Calculated properties

According to r2SCAN+U, SrBiMnFeO6 (space group R3) has an energy above hull of 8 meV/atom, a density of 7.15 g/cm³ and a formation energy with spin-orbit coupling of -1.989 eV/atom.
According to PBEsol+U, CaV3O7 (space group Pnma) has a static permittivity of 8.
According to r²SCAN, the strontium magnesium phosphide Sr2Mg2P3 (space group C2/m) has a mean longitudinal polar phonon of 34 meV.
At the r2SCAN + SOC level, electrons in calcium bismuth telluride Ca4Bi2Te (space group I-42d) (remark: The undoped crystal's own electrons and holes change the coefficient by 10 μV/K or more up to 10¹⁹ per cm³ at 900 K, and the second set's often at heavier doping and lower temperature too. Those values hang on the gap, and on giving electrons and holes the same relaxation time. r2SCAN usually makes a gap too narrow. HSE06 gives these bands a gap of 1.19 eV) shows a Seebeck coefficient at 300 K (doping 1e+18 per cm³) of -687 μV/K, a Seebeck coefficient at 300 K (doping 1e+19 per cm³) of -489 μV/K, a Seebeck coefficient at 300 K (doping 1e+20 per cm³) of -293 μV/K and a Seebeck coefficient at 300 K (doping 1e+21 per cm³) of -118 μV/K.
At the r²SCAN level, Ca5TiN4F2 (space group Amm2) shows a highest polar longitudinal frequency of 706 cm-1.
At the r2SCAN + SOC level, holes in magnesium titanium nitride MgTiN2 (space group R-3m) (remark: The undoped crystal's own electrons and holes change the coefficient by 10 μV/K or more up to 10¹⁸ per cm³ at 600 K and up to 10¹⁹ at 900 K, and the second set's often at heavier doping and lower temperature too. Those values hang on the gap, and on giving electrons and holes the same relaxation time. r2SCAN usually makes a gap too narrow. HSE06 gives these bands a gap of 1.27 eV) shows a Seebeck coefficient at 900 K (doping 1e+18 per cm³) of 36 μV/K, a Seebeck coefficient at 900 K (doping 1e+19 per cm³) of 370 μV/K, a Seebeck coefficient at 900 K (doping 1e+20 per cm³) of 286 μV/K and a Seebeck coefficient at 900 K (doping 1e+21 per cm³) of 141 μV/K.
At the r2SCAN + SOC level, holes in α-Sn2P2O7 (space group P21/c) shows a Seebeck coefficient at 900 K (doping 1e+18 per cm³) of 776 μV/K, a Seebeck coefficient at 900 K (doping 1e+19 per cm³) of 578 μV/K, a Seebeck coefficient at 900 K (doping 1e+20 per cm³) of 380 μV/K and a Seebeck coefficient at 900 K (doping 1e+21 per cm³) of 186 μV/K.
According to r2SCAN + SOC, the rubidium tin arsenide Rb2SnAs2 (space group Ibam) (remark: The undoped crystal's own electrons and holes change the coefficient by 10 μV/K or more up to 10¹⁸ per cm³ at 900 K, and the second set's often at heavier doping and lower temperature too. Those values hang on the gap, and on giving electrons and holes the same relaxation time. r2SCAN usually makes a gap too narrow. HSE06 gives these bands a gap of 1.59 eV) has a undoped Seebeck coefficient (600 K) of -393 μV/K and a undoped Seebeck coefficient (900 K) of -337 μV/K.
According to r²SCAN, thallium(I) orthovanadate (space group Imm2) has a powder d of 3.22 pm/V, a largest d with pump and harmonic polarised alike of 5.46 pm/V and a Miller ratio of 0.044 pm/V.
At the r²SCAN level, the copper tantalum vanadium sulfide Cu6TaVS8 (space group P-4m2) (remark: signs depend on the cell's orientation) shows an ions' part of the Pockels coefficient (r51) of -0.17 pm/V and an ions' part of the Pockels coefficient (r13) of -0.19 pm/V.
At the r²SCAN level, magnesium dititanate (space group P2_1) shows a largest longitudinal e of 0.25 C/m², a largest longitudinal d of 1.1 pC/N, a largest shear d of 3.0 pC/N, a size of hydrostatic d of 0.6 pC/N, a largest longitudinal g of 5.0 mV m/N and a largest thickness coupling k2 of 0.1 %.
According to r2SCAN+rVV10 and r2SCAN, Zr2Se3S (space group Pmn2_1) has a largest shear thickness coupling k2 of 0.2 %, a largest clamped film e31f of 0.11 C/m² and a largest harvesting figure of 0.05 GPa.
At the r²SCAN level, Sr(BF4)3 (space group P6_3/m) shows a mean phonon frequency of 391 cm-1, a Debye temperature of the mean phonon frequency of 750 K, a widest phonon gap of 260 cm-1, a zero point energy of 72.7 meV/atom and an isochoric specific heat at 298 K of 0.827 J/(g K).
According to r²SCAN, Fe2AsP3 (space group Pm) has an energy of formation of -0.3 eV per atom.
At the r²SCAN level, Ga2(SeO4)3 (space group R-3) shows a vibrational free energy (50 K) of 77 meV/atom, a vibrational free energy (100 K) of 75 meV/atom, a vibrational free energy (200 K) of 66 meV/atom, a vibrational free energy (298 K) of 50 meV/atom, a vibrational free energy (600 K) of -34 meV/atom and a vibrational free energy (1000 K) of -198 meV/atom.
According to HSE06 + SOC, electrons in Mg2AsN3 (space group Cmc21) has a Seebeck coefficient at 300 K (doping 1e+18 per cm³) of -334 μV/K, a Seebeck coefficient at 300 K (doping 1e+19 per cm³) of -153 μV/K and a Seebeck coefficient at 300 K (doping 1e+20 per cm³) of -41 μV/K.
According to HSE06 + SOC, holes in orthorhombic bismuth tungstate (space group Pca2_1) (remark: The holes are so heavy that they may hop rather than move in bands, which the calculation assumes) has a highest power factor over relaxation time (300 K) of 12 ×10¹⁰ W/(m K² s), a highest power factor over relaxation time (600 K) of 19 ×10¹⁰ W/(m K² s) and a highest power factor over relaxation time (900 K) of 22 ×10¹⁰ W/(m K² s).
According to r²SCAN, YPt5Al2 intermetallic (space group I4/mmm) has a rms displacement at 298 K (Y, c) of 0.064 Å, a rms displacement at 298 K (Y, perpendicular to c) of 0.067 Å, a rms displacement at 298 K (Pt, c) of 0.071 Å, a rms displacement at 298 K (Pt, perpendicular to c) of 0.068 Å, a rms displacement at 298 K (Al, c) of 0.076 Å and a rms displacement at 298 K (Al, perpendicular to c) of 0.070 Å.
According to r²SCAN, YAu (space group Cmcm) has a rms displacement along one axis at 0 K (Y) of 0.041 Å and a rms displacement along one axis at 0 K (Au) of 0.035 Å.
At the r2SCAN+U+rVV10 level, Fe2(C2O4)(HPO4)2·2H2O (space group P-1) shows a mean phonon frequency (Fe) of 256 cm-1, a mean phonon frequency (H) of 1648 cm-1, a mean phonon frequency (C) of 978 cm-1, a mean phonon frequency (P) of 637 cm-1 and a mean phonon frequency (O) of 505 cm-1.
At the HSE06 level, holes in PrBr3 (space group P63/m) shows a Seebeck coefficient at 300 K (doping 1e+18 per cm³) of 737 μV/K, a Seebeck coefficient at 300 K (doping 1e+19 per cm³) of 539 μV/K, a Seebeck coefficient at 300 K (doping 1e+20 per cm³) of 344 μV/K and a Seebeck coefficient at 300 K (doping 1e+21 per cm³) of 160 μV/K.
According to r2SCAN + SOC, YRh3Si2 (space group P6/mmm) (remark: The undoped crystal's own electrons and holes change the coefficient by 10 μV/K or more up to 10²¹ per cm³ at 300 K, up to 10²¹ at 600 K and up to 10²¹ at 900 K, and the second set's often at heavier doping and lower temperature too. Those values, of which some even have their sign reversed, hang on the overlap, and on giving electrons and holes the same relaxation time. HSE06 gives these bands no gap) has a undoped Seebeck coefficient (300 K) of -3 μV/K, a undoped Seebeck coefficient (600 K) of -6 μV/K and a undoped Seebeck coefficient (900 K) of -7 μV/K.
At the r²SCAN level, Sr3SF3 (space group R-3) (remark: without LO-TO splitting) shows a top optical phonon of 284 cm⁻¹.
According to r2SCAN+U+rVV10 and HSE06, AuTiF6 (space group P-1) has an electronic permittivity of 2.86, an ionic permittivity of 6.52, a refractive index of 1.69, a birefringence of 0.162, a reflectance below the gap of 0.066 and an electronic polarisability of 9.90 Å³ per formula unit.